Calculated properties

[r²SCAN] BaPbF₄ (P4/mmm, No. 123): bulk modulus = 69 GPa
[r²SCAN] PdF₂ (P2₁/c, No. 14): bulk modulus = 102 GPa